First-principles data

Calculations on CaYSbO [No. 129] with r2SCAN meta-GGA yield a mean atomic volume of 22.5 A^3/atom.